We ran HISS+SOC on monoclinic WMo$_2$S$_4$Te$_2$ (Cm) and found that its electron effective mass m* is 0.51 m_0.

We ran mTASK on orthorhombic CsRbPdS$_2$ (Imm2) and found that its electron effective mass m* is 1.39 m_0.

When wurtzite AlAs is calculated with r²SCAN, the electron effective mass m* is 0.31 m_0. Experiment gives AlAs (zincblende, F-43m) an electron mass of 0.35 m_e (X minimum).

When monoclinic Ag$_2$SiSe$_3$ (P2$_1$/c) is calculated with N12, the electron effective mass m* is 0.15 m_0.

We ran TASK on Mg2SnSiP4 (I-4) and found that its electron effective mass m* is 0.50 m_0.

When tetragonal Al$_2$SiSe (I$\bar{4}$2d) is calculated with MS-PBEl, the electron effective mass m* is 0.37 m_0.

We ran vdW-DF-C09 on Bi6Se4S2Te3 (P-1) and found that its electron effective mass m* is 0.15 m_0.

We ran DFT-LDA on rhombohedral SnGeSeTe (R3m) (remark: doubtful: the gap is so narrow that the bands may be inverted) and found that its electron effective mass m* is 0.13 m_0.

We ran r²SCAN on rhombohedral KLi$_2$Au$_3$P$_2$ (R$\bar{3}$m) and found that its electron effective mass m* is 0.25 m_0.

We ran rVV10 on CaMnCl6 (C2) and found that its electron effective mass m* is 1.57 m_0.

We ran DFT-LDA on AlGaS3 (Cc) (remark: doubtful) and found that its electron effective mass m* is 0.49 m_0.

When monoclinic In$_2$Po$_5$ (C2/m) is calculated with r2SCAN+D4, the electron effective mass m* is 0.09 m_0.

When a sheet of CoTeMoO6 (P21212) (2 layers) is calculated with rVV10 (remark: not the ground state), the electron effective mass m* is 4.96 m_0.

When orthorhombic BrCl (Cmcm) is calculated with mTASK, the electron effective mass m* is 2.24 m_0.

We ran r2SCAN+D3(BJ) on a 2D sheet of monoclinic InGa$_5$Se$_5$S (Cm) (2 ML) and found that its electron effective mass m* is 0.17 m_0.

When a sheet of PbO (P63mc) (1 layer) is calculated with r2SCAN+rVV10, the electron effective mass m* is 0.57 m_0.

When Mo2S2SeTe (Pm) is calculated with HSE06+D3(BJ), the electron effective mass m* is 0.63 m_0.

When K2NaCrH6 (Fm-3m) is calculated with GAM, the electron effective mass m* is 0.68 m_0.

When Lu4Zr3TiO14 (R-3m) is calculated with optB88-vdW, the electron effective mass m* is 0.66 m_0.

When tetragonal Nb$_4$Ir$_4$Ga$_2$BiSb (I$\bar{4}$) is calculated with r²SCAN (remark: doubtful), the electron effective mass m* is 0.27 m_0.

When orthorhombic YScAl$_2$O$_6$ (Pmn2$_1$) is calculated with GGA-PBEsol (remark: doubtful), the electron effective mass m* is 4.85 m_0.

We ran r2SCAN+D3(BJ) on a 2D sheet of monoclinic ordered MgBr$_{0.5}$I$_{1.5}$ (Pm) (2 ML) and found that its electron effective mass m* is 0.42 m_0.

We ran GGA-PBEsol on monoclinic Li$_4$Si$_2$Se$_5$S (Cm) (remark: doubtful) and found that its electron effective mass m* is 0.52 m_0.

We ran HISS+SOC on a 2D sheet of hexagonal MoTe$_2$ (P$\bar{6}$m2) (3 ML) and found that its electron effective mass m* is 0.38 m_0.

When monoclinic ordered Rb$_{0.2}$Na$_{0.8}$I (C2/m) is calculated with DFT-LDA, the electron effective mass m* is 0.28 m_0.

When monoclinic CaMo$_2$O$_6$ (C2/m) is calculated with GGA-PBEsol (remark: doubtful: the gap is so narrow that the bands may be inverted), the electron effective mass m* is 1.60 m_0.